Calculated properties

Cu2OF3 in P-1 | DFT (r2SCAN) | mass density 5.05 g/cc | energy relative to the most stable decomposition products 109 meV atom⁻¹ | cohesive energy 3.61 eV per atom
CsHBrCl in Ima2 | r²SCAN+rVV10 | mass density 3.30 g/cc | energy relative to the most stable decomposition products 1 meV atom⁻¹ | cohesive energy 2.84 eV per atom
NaScF4 in I41/a | DFT (r2SCAN) | mass density 3.38 g/cc | cohesive energy 5.25 eV per atom
In3SbTe2 in P-3m1 | r²SCAN+rVV10 | mass density 6.93 g/cc | energy relative to the most stable decomposition products 52 meV atom⁻¹ | cohesive energy 2.93 eV per atom | electronic density of states at the Fermi level N(EF) 0.24 per eV per atom
Cs2YCuBr6 in Cm | DFT (r2SCAN) | mass density 4.30 g/cc | cohesive energy 3.52 eV per atom
ZnGa2SiN4 in I-42m | DFT (r2SCAN) | mass density 5.56 g/cc | cohesive energy 4.67 eV per atom
ordered Sr0.75Ca0.25 in P63/mmc | DFT (r2SCAN) | mass density 2.36 g/cc | cohesive energy 1.85 eV per atom
Na3PO4 in Cc | DFT (r2SCAN) | mass density 2.70 g/cc | cohesive energy 4.59 eV per atom; vs lab value: Na3PO4 (P-421c): cohesive energy 3550.7 kJ/mol (enthalpy of atomisation at 298.15 K)
Ac3Si3F2 in Cmcm | r²SCAN+rVV10 | mass density 7.28 g/cc | energy relative to the most stable decomposition products 19 meV atom⁻¹ | cohesive energy 5.45 eV per atom | electronic density of states at the Fermi level N(EF) 0.30 per eV per atom
K3(BH4)2Cl in P-3m1 | r²SCAN+rVV10 | mass density 1.51 g/cc | energy relative to the most stable decomposition products 4 meV atom⁻¹ | cohesive energy 3.24 eV per atom
LiSr2Pt2 in Immm | DFT (PBEsol) | mass density 8.36 g/cc | electronic density of states at the Fermi level N(EF) 0.35 per eV per atom
V3O6(PO4) in P-4 | r²SCAN+rVV10 | mass density 3.57 g/cc | cohesive energy 5.81 eV per atom
BiBr3 in R-3 | r²SCAN+D4 | mass density 5.17 g/cc | energy relative to the most stable decomposition products -320 meV atom⁻¹; vs lab value: BiBr3 (P21/c): density 5720 kg/m³ (298 K)
Li6B2H in P-6m2 | DFT (PBE) | mass density 0.85 g/cc | energy relative to the most stable decomposition products 39 meV atom⁻¹ | cohesive energy 2.84 eV per atom | electronic density of states at the Fermi level N(EF) 0.24 per eV per atom
Na2PdCl4 in P4/mmm | DFT (r2SCAN) | mass density 2.91 g/cc | energy relative to the most stable decomposition products 23 meV atom⁻¹
LaNi2P2 in I4/mmm | DFT (r2SCAN) | mass density 6.59 g/cc | cohesive energy 5.06 eV per atom | electronic density of states at the Fermi level N(EF) 0.611 per eV per atom